Calculations on the recoil ejection of HfF5 from the surface of reconstructed clean monoclinic HfO<sub>2</sub>(001) in which each replaced O then gave way to 2 F, at 8.5 per nm² (kick along the outward normal to the group HfF5 as a whole with ligands that it shared with its neighbours, which has 1 Hf-O, 1 Hf-F and 5 F-Hf bonds to the surface and whose Hf lies 1.57 Å below the highest atom, 1.06 nm² cell at 0 K, one trajectory after a recoil of 9.425 eV, the departing fragment being the kicked atoms with any ligands that hung on them, less any that have broken away) with r2SCAN molecular dynamics (remark: may be off, as the trajectory didn't conserve energy well) yield a Δz(t = 328.64 fs) of the outgoing fragment of 3.50 Å and a Δz(t = 367.64 fs) of the outgoing fragment of 4.02 Å. Calculations on the recoil ejection of AlCl from the surface of (111)-oriented aluminum with 4.8 × 10¹⁴ chlorine atoms/cm² added to its bare surface (kick along the outward normal to the group fragment of 1 Al and 1 Cl as a whole, which has 3 Al-Cl bonds to the surface and whose Al lies 2.08 Å below the highest atom, 0.83 nm² cell at 0 K, one trajectory after a recoil of 6.75 eV, the departing fragment being the kicked atoms with any ligands that hung on them, less any that have broken away) with r2SCAN molecular dynamics yield a Δz(t = 12.98 fs) of the outgoing fragment of 0.57 Å, a Δz(t = 25.93 fs) of the outgoing fragment of 1.04 Å, a Δz(t = 45.68 fs) of the outgoing fragment of 1.53 Å, a Δz(t = 207.19 fs) of the outgoing fragment of 2.07 Å, a Δz(t = 225.35 fs) of the outgoing fragment of 2.51 Å and a Δz(t = 275.06 fs) of the outgoing fragment of 3.01 Å. Calculations on the recoil ejection of InF from the surface of fluorinated bixbyite In2O3(111), with 10.1 F per nm² (kick along the outward normal to the group InF as a whole with ligands that it shared with its neighbours, which has 2 In-O, 3 In-F and 1 F-In bonds to the surface and whose In lies 1.32 Å below the highest atom, 1.78 nm² cell at 0 K, one trajectory after a recoil of 11.77 eV, the departing fragment being the kicked atoms with any ligands that hung on them, less any that have broken away) with r2SCAN molecular dynamics yield a Δz(t = 14.14 fs) of the outgoing fragment of 0.57 Å, a Δz(t = 26.03 fs) of the outgoing fragment of 1.01 Å, a Δz(t = 41.62 fs) of the outgoing fragment of 1.54 Å, a Δz(t = 57.14 fs) of the outgoing fragment of 2.02 Å, a Δz(t = 75.17 fs) of the outgoing fragment of 2.50 Å and a Δz(t = 95.58 fs) of the outgoing fragment of 3.00 Å. With r2SCAN molecular dynamics, we obtain for the recoil ejection of MoH from the surface of (110)-oriented molybdenum with 3.6 × 10¹⁴ hydrogen atoms/cm² added to its bare surface (kick along the outward normal to the group MoH as a whole with ligands that it shared with its neighbours, which has 10 Mo-Mo and 2 H-Mo bonds to the surface and whose Mo lies 1.07 Å below the highest atom, 0.84 nm² cell at 0 K, one trajectory after a recoil of 8.011 eV, the departing fragment being the kicked atoms with any ligands that hung on them, less any that have broken away) a Δz(t = 13.99 fs) of the outgoing fragment of 0.54 Å, a Δz(t = 27.19 fs) of the outgoing fragment of 1.01 Å, a Δz(t = 42.59 fs) of the outgoing fragment of 1.50 Å, a Δz(t = 62.39 fs) of the outgoing fragment of 2.05 Å, a Δz(t = 82.19 fs) of the outgoing fragment of 2.51 Å and a Δz(t = 108.59 fs) of the outgoing fragment of 3.01 Å.